Computed values

Crystal	Functional	Remark	kex per path, adatom ↔ surface atom (T = 25 °C) [s⁻¹]
isolated W adatom on Cu(110) under 3% biaxial tensile strain	transition-state theory on RPBE with r2SCAN+rVV10's prefactor	not checked against measurements; the adatom is metastable, as it's lower once it enters or rearranges the surface; functionals disagree on its spin; the prefactor is assumed, and may be tenfold off	5.3e+10